| Compound | Symmetry | Functional | Cell volume per atom [Å³/atom] |
|---|---|---|---|
| Ga2NAs | #156 | SOGGA11 | 16.6 |